DFT results

When Ti₆N₅ (C2/m) is calculated with HSE06 (remark: doubtful: it includes the strain energy of another functional's geometry), the formation energy is -1.77 eV per atom. We ran r2SCAN on an O substitutional on N (O_{N}) in Ca₂CoNiN₂ (P4₂/mnm) (1 in every 8 substituted) and found that its substitution energy is -2.47 eV. We ran optB86b-vdW on rhombohedral BaBiO₃ (R-3) and found that its computed widest gap near the Fermi level is 0.218 eV and its computed gap between filled and empty levels is 0.218 eV. When La₂Sc (10-10) (R32) (5.3 Å thick film) is calculated with LDA, the computed band gap is 0.00 eV. When Sc₆SnGeN (F-43m) is calculated with HSE06 (remark: doubtful: it includes the strain energy of another functional's geometry), the energy of mixing from Sc6Sn2N and Sc6Ge2N in the Fm-3m structure is 9.092 meV/atom. We ran r2SCAN on the neutral Pb vacancy (V_{Pb}) in PbCd₂STe₂ (P3m1) (24-atom cell, chemical potentials of the pure elements) and found that its formation energy is 2.23 eV. We ran vdW-DF2 on TiSnSSe₃ (P3m1) and found that its computed gap between filled and empty levels is 0.000 eV. We ran r²SCAN+SOC on Hf₂Ta₂WC₅ (R-3m) and found that its density of states within about 0.4 eV of the Fermi level is 0.284 states/eV per atom. We ran r2SCAN on Ba4Pt8AsP3 (C222) and found that its mean distance from As to its 4 nearest neighbours is 2.435 Å. We ran r²SCAN0 on a Si substitutional on Pb (Si_{Pb}) in macedonite (PbTiO₃) (1 in every 8 substituted) and found that its computed gap between filled and empty levels is 2.442 eV. When CrRu₃ (0001) (P6₃/mmc) (4.2 Å thick film) is calculated with LDA+SOC, the computed band gap is 0.00 eV. When ZrPS (100) (P4/nmm) (7.1 Å thick film) is calculated with HSE06 (remark: doubtful: this k-mesh is coarse for a metal), the electron affinity is 4.43 eV.